DFT results

Q: What does r2SCAN meta-GGA give for the (101) surface plane of CoCu8 (space group No. 139) (d_slab = 9.7 Å)?
A: The magnetic moment is 0.22 μB per atom.

Task: estimate the PBEsol+SOC result for Fe4Co5Al3 (space group No. 44).
Answer: magnetic moment 1.16 μB per atom